Within GGA-PBE, AlGaIn2O6 (R3) (ε_[1-100] = +2.4%, uniaxial) is found to have a mean electron effective mass of 0.21 m_e. Within GGA-PBEsol, ZrSi3O8 (C2) is found to have a mean electron effective mass of 0.68 m_e. Measurements on BaTiO3 (P4mm) find an electron mass of 6.5 m_e (n-type). Within r²SCAN, tetragonal barium titanate (P4mm) (+1% [100] uniaxial strain, lateral dimensions fixed) is found to have a mean electron effective mass of 0.68 m_e. Within GGA-PBE, Sn2GeSi3N8 (Pm) (+1.2% uniaxial strain along [001]) is found to have a mean electron effective mass of 0.32 m_e. Within GGA-PBEsol, In2GaBAs4 (I-4) (+1% biaxial strain in the (100) plane) is found to have a mean electron effective mass of 0.03 m_e. Within r²SCAN+D4, BiSbSe3 (R3m) is found to have a mean electron effective mass of 0.15 m_e. Within GGA-PBE, MoWTe4 (P-6m2) is found to have a mean electron effective mass of 0.46 m_e. Within GGA-PBE, ScTaO4 (scandium tantalate) (P21) is found to have a mean electron effective mass of 1.99 m_e. KScTi2O6 (P4/mmm) was studied in GGA-PBE (remark: doubtful), where its mean electron effective mass equals 0.60 m_e. B-tantalum pentoxide (C2/c) (applied [001]–[010] shear of +4.5%) was studied in r²SCAN (remark: doubtful), where its mean electron effective mass equals 1.25 m_e. HgCdMgSe3 (P3m1) was studied in DFT-LDA (remark: doubtful: the gap is so narrow that the bands may be inverted), where its mean electron effective mass equals 0.03 m_e. SnGeSi2O8 (Pmmm) was studied in GGA-PBE, where its mean electron effective mass equals 0.28 m_e.